Task: estimate the hybrid DFT (HSE06) result for Ta(Hf)–Y(Hf) in monoclinic hafnium oxide (q = +1, S = 1/2, approximately C1 symmetry).
Answer: spin population summed over all Hf atoms -0.03 electrons, spin population summed over all O atoms 1.04 electrons, spin population summed over all Ta atoms 0.00 electrons and spin population summed over all Y atoms 0.00 electrons

Q: What does hybrid DFT (HSE06) give for N(O)–P(Si) in zircon-type hafnium silicate (q = -1, S = 1/2, approximately C1 symmetry) (remark: this charge is never the stable one)?
A: The spin population summed over all Hf atoms is 0.70 electrons, the spin population summed over all N atoms is 0.00 electrons, the spin population summed over all O atoms is 0.26 electrons, the spin population summed over all P atoms is 0.01 electrons and the spin population summed over all Si atoms is 0.03 electrons.